Calculated properties

HSEsol run on TlPbBr3 (space group R3c) finished: calculated VBM–CBM gap = 3.11 eV